First-principles data

formula; system; theory; remark; result
the reaction SiH3CH3* → CH3* + SiH3* on Ru/Si-terminated CsCl-type RuSi(110) precovered with 7.2 Cl per nm²; 0.97 nm² cell; harmonic transition-state theory on optB88-vdW//rev-vdW-DF2; "the same calculation in rev-vdW-DF2 missed its lab check on clean surfaces' barriers; the layer rearranges into a higher form than its reference, and a lower one may exist; the barrier may be too high, as the path starts above the reactants' lowest state; the surface itself rearranges"; "log10 of the forward rate constant in s⁻¹ (200 °C) -3.4; log10 of the forward rate constant in s⁻¹ (300 °C) -0.7; log10 of the forward rate constant in s⁻¹ (400 °C) 1.3"
*CoF → *Co + *F on the mixed Co/Si-terminated CoSi₂(110) surface; -; harmonic transition-state theory on optB88-vdW//rev-vdW-DF2; the same calculation in rev-vdW-DF2 missed its lab check on barriers; "log10 of the forward rate constant in s⁻¹ (200 °C) 4.9; log10 of the forward rate constant in s⁻¹ (300 °C) 6.1; log10 of the forward rate constant in s⁻¹ (400 °C) 7.0; log10 of the backward rate constant in s⁻¹ (300 °C, per site at unit coverages) -12.8"